Computed values

At the PET-OMAD-S (machine-learned potential) level, YPtSi₂ [Cmcm, orthorhombic] shows a shear modulus (VRH average) of 44.05 GPa, a Hill-averaged Young's modulus of 118.5 GPa, a ν (Hill average) of 0.345, a longitudinal sound velocity vl (polycrystalline) of 4.828 km/s, a transverse sound velocity vt of the polycrystalline aggregate of 2.350 km/s and a Debye temperature from elastic constants of 301.6 K.